Q: What does DFT-r2SCAN give for tetragonal La3Ta2P2N4 in I4/mmm, #139?
A: The reflectance at a wavelength of 450 nm is 37 %, the reflectance at a wavelength of 550 nm is 41 %, the reflectance at a wavelength of 633 nm is 38 % and the reflectance at a wavelength of 650 nm is 38 %.

Task: estimate the DFT-r2SCAN result for Rb2CeCuF8 in P-1.
Answer: average volume per atom 16 A^3/atom

Task: estimate the DFT-r2SCAN result for rhombohedral Ni3InSnSe2 in R-3m, #166 (remark: metallic, and in good metals electrons carry most of the heat).
Answer: electronic thermal conductivity from the Wiedemann–Franz law at 300 K 23 W/m·K, bulk modulus divided by modulus of rigidity 2.17, longitudinal wave speed cL 4.10 km s⁻¹, transverse sound velocity 2.19 km s⁻¹, mean sound velocity vm 2.45 km s⁻¹, Debye temperature TD 283 K and κL,min 0.71 W/m·K

Task: estimate the r2SCAN+rVV10 result for monoclinic Si3PH9 in P21/c, #14.
Answer: mean Bader effective charge QB of Si 2.61 e, mean Bader effective charge QB of P -1.74 e and mean Bader effective charge QB of H -0.68 e

Task: estimate the r2SCAN+rVV10 result for monoclinic C6H8FeN8O2S2 in C2/c, #15.
Answer: energy separation between the spin-up and spin-down valence band maxima 1.39 eV and energy separation between the spin-up and spin-down conduction band minima 0.53 eV

Task: estimate the r2SCAN+rVV10 result for orthorhombic La6AsP4 in Cmcm, #63.
Answer: minimum La–P interatomic distance 2.88 Å and minimum La–As interatomic distance 3.06 Å

Task: estimate the DFT-r2SCAN result for rhombohedral Mg4IrAg2 in R-3m, #166.
Answer: spectral width of the indefinite-permittivity range 0.00 eV and mean interband ε″ (800–2500 nm) 28

Q: What does DFT-r2SCAN give for cubic V6CoSi in Pm-3, #200?
A: The ħω_p is 2.55 eV, the rms band velocity at the Fermi level is 1.54 ×10⁵ m/s and the bulk resistivity × electron mean free path is 13.3 ×10⁻¹⁶ Ω m².

Task: estimate the DFT-r2SCAN result for rhombohedral Rh2IrPt in R-3m, #166.
Answer: ρλ along the worst axis 5.85 ×10⁻¹⁶ Ω m²

Q: What does r2SCAN+rVV10 give for C14H14CdCl2N2O4 in P-1?
A: The minimum H–O interatomic distance is 1.01 Å, the minimum N–H interatomic distance is 1.02 Å, the minimum H–C interatomic distance is 1.08 Å, the minimum C–O interatomic distance is 1.24 Å, the closest C–C contact distance is 1.38 Å and the minimum N–Cd interatomic distance is 2.37 Å.

Task: estimate the DFT-r2SCAN result for orthorhombic Cr2Ni3Pt3 in Pmmm, #47.
Answer: C11 274 GPa, C12 156 GPa, C13 156 GPa, C22 314 GPa, C23 153 GPa and C33 283 GPa

Q: What does DFT-r2SCAN give for rhombohedral BiSc3(BO3)4 in R32, #155?
A: The magnitude of e²qQ/h at the Sc site is 9.56 MHz and the highest ν_NQR(Sc) is 2.05 MHz.

Task: estimate the r2SCAN+U result for triclinic Tl2U3WO12 in P-1, #2.
Answer: average volume per atom 19 A^3/atom

Q: What does r2SCAN+U shifted to the HSE06 gap give for NiCr(PO4)2 in P21/m?
A: The 589 nm refractive index along an indicatrix axis inclined at 6° to a is 2.04, the refractive index n along [010] at λ = 589 nm is 1.97 and the refractive index n for 589 nm light polarised almost normal to the a–b plane is 3.72.

Q: What does DFT-r2SCAN give for hexagonal Ba(BF4)3 in P63/m, #176?
A: The magnetization M is 0.1 μB per atom.

Task: estimate the DFT-r2SCAN result for tetragonal ZnIn12Bi3 in P4/mmm, #123.
Answer: average volume per atom 27 A^3/atom